Computed values

lead ruthenium niobium oxide Pb$_2$RuNbO$_6$ [P4/mmm, no. 123], (001) plane strained biaxially by -1% | MACE-MPA-0 (machine-learned potential) | energy relative to the unstrained cell 2.230 meV/atom | mean in-plane stress, positive in tension -2.694 GPa
CoNi3Ge2Si2 [Pm], +0.75% biaxial strain in the (001) plane | PET-OMat-S (machine-learned potential) | energy relative to the unstrained cell 1.036 meV/atom | mean in-plane stress, positive in tension 1.709 GPa
molybdenum ruthenium nitride Mo$_7$RuN$_8$ [P$\bar{3}$m1, no. 164], (0001) plane strained biaxially by -1% | PET-OMAD-S (machine-learned potential) | energy relative to the unstrained cell 3.580 meV/atom | mean in-plane stress, positive in tension -5.946 GPa
3C-silicon carbide [F$\bar{4}$3m, no. 216], (111) plane strained biaxially by +1% | CHGNet 0.3.0 (machine-learned potential) | energy relative to the unstrained cell 2.130 meV/atom | mean in-plane stress, positive in tension 3.435 GPa
Na2TiMoO6 [No. 146], -1.5% biaxial strain in the (0001) plane | DFT (PBEsol) | energy relative to the unstrained cell 4.419 meV/atom | mean in-plane stress, positive in tension -4.059 GPa
hafnium tin selenide HfSnSe$_4$, two-dimensional crystal, ε$_{xx}$ = +2%, other strain components zero, x ∥ shortest lattice vector | DFT (PBE) (remark: doubtful) | energy relative to the unstrained cell 3.172 meV/atom
NbP (niobium phosphide) [I4$_1$md, no. 109], -3% uniaxial strain parallel to [110] | DFT-LDA | energy relative to the unstrained cell 18.32 meV/atom | uniaxial stress, positive in tension -12.69 GPa
cubic gallium nitride, +0.8% uniaxial strain parallel to [001] | GFN1-xTB (tight binding) | energy relative to the unstrained cell 0.262 meV/atom | uniaxial stress, positive in tension 0.820 GPa
LiH [Fm-3m], +1% biaxial strain in the (001) plane | DFT (PBEsol) | energy relative to the unstrained cell 0.473 meV/atom | mean in-plane stress, positive in tension 0.936 GPa
cobalt nickel silicide CoNiSi$_2$ [Pmc2$_1$, no. 26], (010) plane strained biaxially by +3% | DFT (PBE) (remark: doubtful) | energy relative to the unstrained cell 19.47 meV/atom
zirconium titanium nitride Zr$_3$Ti$_4$N$_7$ [C2/m, no. 12], [001] axis strained by +1.6%, remaining dimensions unchanged | PET-OMAD-S (machine-learned potential) | energy relative to the unstrained cell 3.765 meV/atom | uniaxial stress, positive in tension 6.990 GPa
SrGaGeH [P3m1, no. 156], ε$_{biax}$ = +2% in the (10$\bar{1}$0) plane, all other strains zero | DFT (r2SCAN) | energy relative to the unstrained cell 5.096 meV/atom | mean in-plane stress, positive in tension 2.345 GPa
RuO2 [P42/mnm], -1.2% biaxial strain in the (001) plane | PET-MAD-S 1.6 (machine-learned potential) | energy relative to the unstrained cell 3.837 meV/atom | mean in-plane stress, positive in tension -5.020 GPa
Hg5S4Te [I-4m2], +2% biaxial strain in the (100) plane | DFT-LDA | energy relative to the unstrained cell 5.486 meV/atom | mean in-plane stress, positive in tension 1.698 GPa
rutile SnO2 [P42/mnm], +3% biaxial strain in the (001) plane | PET-MAD-S 1.6 (machine-learned potential) | energy relative to the unstrained cell 19.83 meV/atom | mean in-plane stress, positive in tension 8.284 GPa
Sr2TiRuO6 [P4/mmm], -3% biaxial strain in the (001) plane | PET-OMat-S (machine-learned potential) | energy relative to the unstrained cell 23.45 meV/atom | mean in-plane stress, positive in tension -10.94 GPa
indium aluminum phosphide InAl$_2$P$_3$ [P3m1, no. 156], shear strain of +3.6% between the [0001] and [1$\bar{1}$00] directions | PET-OMat-S (machine-learned potential) | energy relative to the unstrained cell 3.066 meV/atom | shear stress 1.226 GPa
rutile tantalum dioxide [P4$_2$/mnm, no. 136], shear strain of +1.5% between the [001] and [100] directions | PET-OMat-S (machine-learned potential) | energy relative to the unstrained cell 0.814 meV/atom | shear stress 1.410 GPa
GaB$_2$P$_3$ [Cmc2$_1$, no. 36], (100) plane strained biaxially by -1.2% | DFT (PBE) | energy relative to the unstrained cell 4.356 meV/atom | mean in-plane stress, positive in tension -4.035 GPa
MgCoO2 [Pmmm], +1% biaxial strain in the (100) plane | PET-OMat-S (machine-learned potential) | energy relative to the unstrained cell 1.849 meV/atom | mean in-plane stress, positive in tension 3.035 GPa
Mg2SnSiO6 [R3], +2.4% uniaxial strain along [0001] | rigid-ion Morse (force field) | energy relative to the unstrained cell 4.124 meV/atom | uniaxial stress, positive in tension 5.288 GPa
Sc2InAlN4 [R3m], +0.5% biaxial strain in the (0001) plane | PET-MAD-S 1.6 (machine-learned potential) | energy relative to the unstrained cell 0.843 meV/atom | mean in-plane stress, positive in tension 2.496 GPa
Co-Pt-Al compound CoPt$_3$Al$_6$ [P3m1, no. 156], (0001) plane strained biaxially by +2.4% | EAM (force field) | energy relative to the unstrained cell 7.292 meV/atom | mean in-plane stress, positive in tension 2.863 GPa
Co3O4 [Fd-3m], -0.75% uniaxial strain along [001] | DFT (PBE) (remark: doubtful) | energy relative to the unstrained cell 0.073 meV/atom | uniaxial stress, positive in tension -0.329 GPa
indium aluminum nitride InAl$_2$N$_3$ [Cc, no. 9], (001) plane strained biaxially by -1.5% | SevenNet-l3i5 (machine-learned potential) | energy relative to the unstrained cell 6.118 meV/atom | mean in-plane stress, positive in tension -5.487 GPa
CdZn2O3 [I-4m2], +1.5% biaxial strain in the (001) plane, other dimensions held | DFT-LDA | energy relative to the unstrained cell 4.979 meV/atom | mean in-plane stress, positive in tension 4.157 GPa
kesterite-type CZTSe, shear strain of +3.38% between the [110] and [001] directions | DFT (PBE) | energy relative to the unstrained cell 2.814 meV/atom | shear stress 1.123 GPa
Fe-Co-Ni compound Fe$_2$CoNi [Pmmm, no. 47], ε$_{biax}$ = +2% in the (001) plane, all other strains zero | EAM (force field) | energy relative to the unstrained cell 9.041 meV/atom | mean in-plane stress, positive in tension 6.077 GPa
cubic barium zirconate [Pm$\bar{3}$m, no. 221], (001) plane strained biaxially by +3% | rigid-ion Morse (force field) | energy relative to the unstrained cell 30.98 meV/atom | mean in-plane stress, positive in tension 10.34 GPa
CsB2C6 [Amm2], -0.8% uniaxial strain along [010] | DFT (PBE) (remark: doubtful) | energy relative to the unstrained cell 1.007 meV/atom
Pb2TiTaO6 [P4/mmm], +0.5% uniaxial strain along [100] | SevenNet-l3i5 (machine-learned potential) | energy relative to the unstrained cell 0.255 meV/atom | uniaxial stress, positive in tension 1.230 GPa
SnGeSi$_2$O$_8$ [Cmmm, no. 65], ε$_{biax}$ = +1.6% in the (001) plane, all other strains zero | MACE-MPA-0 (machine-learned potential) | energy relative to the unstrained cell 6.951 meV/atom | mean in-plane stress, positive in tension 6.912 GPa